The band of the O-H stretch of weakly hydrogen-bonded OH bonded to Si (the higher in wavenumber of 2 such; 2 modes per cell) at the reacting site after the step O-H* + HfCp2Me2 → O-Hf(C5H5)2Me* + CH4 on alpha-cristobalite SiO₂ (101) surface carrying 4.9 × 10¹⁴ single silanols/cm² (1.6 nm² cell) was studied in DFT-PBEsol (remark: such values missed their lab check in r2SCAN+rVV10; the product may have lower forms), where its harmonic wavenumber (intensity-weighted mean) equals 3563 cm-1.
tin at the coincidence-lattice interface between the (001) faces of W and TiN (one solute atom per 0.80 nm², matched at 8:9 surface cells, rotated by 45°, TiN strained by -0.2% and -0.2%) was studied in DFT-r2SCAN (remark: not checked against measurements; an idealized interface, with no sites tried inside the TiN), where its free-surface segregation energy from a substitutional site in bulk W (negative if bound) (solute on the TiN fracture surface) equals -1.17 eV.